| crystal | system | functional | remark | result |
|---|---|---|---|---|
| Sb(0001) on WO2(100) (tugarinovite structure) | - | r²SCAN+rVV10 | - | separation work 0.66 J/m²; work of adhesion (capped at twice the metal surface energy) 0.60 J/m²; Young–Dupré contact angle 0 deg; interlayer distance at the interface 2.25 angstrom |
| YNi3 on 4H-SiC(0001) | - | r²SCAN with HSE06 band edges | this method failed its lab check | n-type Schottky barrier 1.44 eV; p-type Schottky barrier 1.69 eV |
| Pmna PdP2O6(210) on R-3 Zn2SiO4(21-31) | - | r²SCAN+rVV10 with HSE06 band edges | - | valence band lineup (PdP2O6 measured from Zn2SiO4) -0.07 eV; conduction band lineup (PdP2O6 measured from Zn2SiO4) -0.97 eV |
| TiCu on N-terminated diamond(001) | - | r²SCAN | - | interfacial energy per unit area (γ_int) 1.64 J/m² |
| face-centered cubic Pt(111)/orthorhombic LaGaO3(110) Schottky contact | - | r²SCAN+rVV10 with HSE06 band edges | this method failed a lab check: a barrier's change between two metals on one substrate | n-type Schottky barrier 2.78 eV; p-type Schottky barrier 2.72 eV |
| Hf(0001) on LiNbO3(11−20) (lithium niobate structure) | - | r²SCAN+rVV10 | the interface didn't stay intact; this method failed its lab check | separation work 2.89 J/m²; work of adhesion (capped at twice the metal surface energy) 2.89 J/m²; Young–Dupré contact angle 71 deg |
| interfacial arsenic impurity on silicon lattice sites, NiSi(001) on Si(001) | 0.56 x 10^14 cm^-2 | r²SCAN | an idealized interface; this method failed its lab check | n-type SBH modulation by the interfacial dopant, relative to the undoped contact -0.06 eV |
| NiSi(101)/Si(111) interface with Bi substituted for Si | 1.95 x 10^14 cm^-2 | r²SCAN | an idealized interface; this method failed its lab check | Schottky barrier height for electrons 0.38 eV; Schottky barrier height to p-type material, φ_Bp 0.40 eV |